Calculated properties

- β-silicon nitride (space group P63/m), Ag_i, net spin 0 μB at charge -1 and 1 μB at charge -2: HSE06 (remark: one charge is never the lowest (negative U); such energies were too low in their lab check) vertical excitation energy from the defect level to the CBM, initial charge state -2 1.86 eV, classical (Franck-Condon) emission energy for radiative hole capture at charge -2 3.91 eV
- monoclinic IGZO (InGaZnO4) (space group P2/m), W_In, with its cations ordered, on the In site with 6 O neighbours at a mean 2.19 Å, net spin 1 μB at charge +2 and 2 μB at charge +1: r2SCAN (remark: one charge would lose its carrier to a band; such energies were too low in their lab check) vertical excitation energy from the defect level to the CBM, initial charge state +1 0.81 eV, classical (Franck-Condon) emission energy for radiative hole capture at charge +1 0.98 eV
- monoclinic HfO2 (space group P21/c), S on O's site, on the O site with 3 Hf neighbours at a mean 2.08 Å, net spin 1 μB at charge +5 and 0 μB at charge +4: DD-r²SCAN (remark: it has rearranged away from the named sites; one charge is never the lowest (negative U); the same atoms are lower as another defect; an unsure charge correction; the host also self-traps holes; such values missed their lab check) vertical optical ionization energy, hole to the valence band, initial charge state +5 2.17 eV
- monoclinic gallium oxide, C_i, net spin 1 μB at charge +3 and 0 μB at charge +2, in a metastable form at charge +3: HISS (remark: one charge is never the lowest (negative U); the host also self-traps holes; such values missed their lab check) vertical optical ionization energy, hole to the valence band, initial charge state +3 4.15 eV
- diamond cubic Si (space group Fd-3m), interstitial N, net spin 1 μB at charge 0 and 0 μB at charge -1, in a metastable form at charge -1: DD-r²SCAN (remark: such values missed their lab check) vertical excitation energy from the defect level to the CBM, initial charge state -1 0.31 eV, classical (Franck-Condon) emission energy for radiative hole capture at charge -1 0.84 eV
- α-gallium nitride, Pd_Ga, net spin 2 μB at charge -1 and 1 μB at charge -2: r2SCAN (remark: one charge would lose its carrier to a band; such energies were too low in their lab check) vertical excitation energy from the defect level to the CBM, initial charge state -2 0.45 eV, classical (Franck-Condon) emission energy for radiative hole capture at charge -2 1.91 eV
- monoclinic HZO (HfZrO4) (space group Pc), H_i, net spin 1 μB at charge 0 and 0 μB at charge -1: HSE06 (remark: one charge is never the lowest (negative U); a lower electronic state was found; such energies were too low in their lab check) vertical excitation energy from the defect level to the CBM, initial charge state -1 4.91 eV
- rutile titanium dioxide, Ag_Ti, net spin 1 μB at charge 0 and 0 μB at charge -1, in a metastable form at charge 0: HSE06 (remark: the spin is unsure; depends on the cell's size; the host also self-traps holes; such energies were too low in their lab check) vertical optical ionization energy, hole to the valence band, initial charge state 0 1.61 eV
- zircon-type hafnium silicate, P_Si, net spin 0 μB at charge +1 and 1 μB at charge 0: DD-r²SCAN (remark: one charge is never the lowest (negative U); such values missed their lab check) vertical excitation energy from the defect level to the CBM, initial charge state 0 4.38 eV, classical (Franck-Condon) emission energy for radiative hole capture at charge 0 4.20 eV
- alpha-alumina (space group R-3c), Os_Al, net spin 1 μB at charge -2 and 0 μB at charge -3: HSE06 (remark: one charge is never the lowest (negative U); such energies were too low in their lab check) vertical excitation energy from the defect level to the CBM, initial charge state -3 3.79 eV, classical (Franck-Condon) emission energy for radiative hole capture at charge -3 4.33 eV
- cubic gallium arsenide, Ir_i, net spin 1 μB at charge 0 and 0 μB at charge -1: DD-r²SCAN (remark: such values missed their lab check) vertical excitation energy from the defect level to the CBM, initial charge state -1 0.48 eV, classical (Franck-Condon) emission energy for radiative hole capture at charge -1 0.86 eV
- alpha-quartz silica (space group P3221), N_i, net spin 0 μB at charge -1 and 1 μB at charge -2, in a metastable form at charge -1: DD-r²SCAN (remark: a lower electronic state was found; one charge is never the lowest (negative U); such values missed their lab check) vertical excitation energy from the defect level to the CBM, initial charge state -2 5.94 eV, classical (Franck-Condon) emission energy for radiative hole capture at charge -2 4.64 eV
- alpha-germanium, Mo_Ge, net spin 2 μB at charge 0 and 1 μB at charge -1: HISS (remark: the spin is unsure; such values missed their lab check) vertical excitation energy from the defect level to the CBM, initial charge state -1 0.16 eV, classical (Franck-Condon) emission energy for radiative hole capture at charge -1 0.90 eV, vertical optical ionization energy, hole to the valence band, initial charge state 0 1.03 eV
- monoclinic zirconia (space group P21/c), Re_Zr, net spin 1 μB at charge -4 and 0 μB at charge -5: HISS (remark: one charge is never the lowest (negative U); an unsure charge correction; such values missed their lab check) vertical excitation energy from the defect level to the CBM, initial charge state -5 1.32 eV
- 4H-silicon carbide (space group P63mc), Mo_Si, on the quasi-cubic site of Si, net spin 2 μB at charge 0 and 3 μB at charge -1: HISS (remark: the spin is unsure; such values missed their lab check) vertical excitation energy from the defect level to the CBM, initial charge state -1 0.63 eV, classical (Franck-Condon) emission energy for radiative hole capture at charge -1 3.05 eV
- hexagonal La2O3 (space group P-3m1), interstitial H, net spin 1 μB at charge 0 and 0 μB at charge -1, in a metastable form at charge 0: r2SCAN (remark: one charge is never the lowest (negative U); the host also self-traps holes; such energies were too low in their lab check) vertical optical ionization energy, hole to the valence band, initial charge state 0 2.32 eV
- cubic indium oxide, Al_In, on the In site with 6 O neighbours at a mean 2.18 Å, net spin 1 μB at charge +1 and 0 μB at charge 0, in a metastable form at charge +1: HISS (remark: the host also self-traps holes; such values missed their lab check) vertical optical ionization energy, hole to the valence band, initial charge state +1 2.30 eV